First-principles data

tetragonal VYO₄ (I4₁/amd, no. 141); r2SCAN; r2SCAN-BTE κl ∥ a at 600 K: 3.97 W/mK; phonon thermal conductivity along b at 600 K from r²SCAN Boltzmann transport calculations: 3.97 W/mK; lattice thermal conductivity along [001] at 600 K obtained by solving the BTE with r2SCAN force constants: 5.49 W/mK; phonon mean free path at 50% cumulative lattice thermal conductivity at 600 K (BTE, r2SCAN): 9.6 nm; average LTC at 600 K excluding isotope scattering, from r2SCAN Boltzmann transport calculations: 4.48 W/mK; four-phonon (4ph) share of scattering among the phonons responsible for heat transport at 600 K from the Peierls–Boltzmann equation in r2SCAN: 16.2 %
θ-Al₂O₃; r2SCAN; r2SCAN-BTE κl ∥ a at 600 K: 12.65 W/mK; phonon thermal conductivity along b at 600 K from r²SCAN Boltzmann transport calculations: 22.53 W/mK; lattice thermal conductivity along [001] at 600 K obtained by solving the BTE with r2SCAN force constants: 15.03 W/mK; phonon mean free path at 50% cumulative lattice thermal conductivity at 600 K (BTE, r2SCAN): 15.5 nm; average LTC at 600 K excluding isotope scattering, from r2SCAN Boltzmann transport calculations: 16.87 W/mK; four-phonon (4ph) share of scattering among the phonons responsible for heat transport at 600 K from the Peierls–Boltzmann equation in r2SCAN: 8.0 %
ferroelectric orthorhombic ZrO₂; r2SCAN; r2SCAN-BTE κl ∥ a at 600 K: 4.39 W/mK; phonon thermal conductivity along b at 600 K from r²SCAN Boltzmann transport calculations: 4.11 W/mK; lattice thermal conductivity along [001] at 600 K obtained by solving the BTE with r2SCAN force constants: 5.03 W/mK; phonon mean free path at 50% cumulative lattice thermal conductivity at 600 K (BTE, r2SCAN): 11.3 nm; average LTC at 600 K excluding isotope scattering, from r2SCAN Boltzmann transport calculations: 4.53 W/mK; four-phonon (4ph) share of scattering among the phonons responsible for heat transport at 600 K from the Peierls–Boltzmann equation in r2SCAN: 6.0 %
monoclinic Sr₅P₈ (C2/m, no. 12); r2SCAN; r2SCAN-BTE κl ∥ a at 600 K: 1.22 W/mK; phonon thermal conductivity along b at 600 K from r²SCAN Boltzmann transport calculations: 1.15 W/mK; lattice thermal conductivity along [001] at 600 K obtained by solving the BTE with r2SCAN force constants: 1.23 W/mK; phonon mean free path at 50% cumulative lattice thermal conductivity at 600 K (BTE, r2SCAN): 9.4 nm; average LTC at 600 K excluding isotope scattering, from r2SCAN Boltzmann transport calculations: 1.20 W/mK; four-phonon (4ph) share of scattering among the phonons responsible for heat transport at 600 K from the Peierls–Boltzmann equation in r2SCAN: 16.1 %